Simulation summary

compound; system; method; remark; Si 2p3/2 XPS binding energy referred to the vacuum level of the surface before adsorption and calibrated to a single measured peak [eV]; Si 2p3/2 CLS relative to the substrate component [eV]
Si(111) surface with each outermost Si atom capped by one H atom; "surface Si atom (bonded to 3 Si, and to Mo of the adsorbate; level with the adsorbate-free surface's top heavy atom) beside the adsorbed product of the step Si-H* + MoO2Cl2 → Si-MoO2Cl* + HCl, adsorbate coverage of 0.87 per nm²"; HSE06 ΔSCF on r²SCAN+rVV10 geometries; "its lab check passed, but had no case like this; the product may have lower forms"; 104.12; 0.05
dried a-SiO2 slab with a free OH coverage of 1.4 nm⁻² and strained Si exposed at the surface; "surface Si atom (bonded to 3 O, and to C of the adsorbate; 1.4 Å below the adsorbate-free surface's top heavy atom) beside reacted GaMe3 (split into C2H6Ga (on O) and CH3 (on Si)), adsorbate coverage of 0.69 per nm²"; HSE06 ΔSCF on r²SCAN+rVV10 geometries; "its lab check passed, but had no case like this; one small patch, and a learned potential made the glass; the surface is metastable, as it has a lower form; other products may be lower"; 108.33; -0.52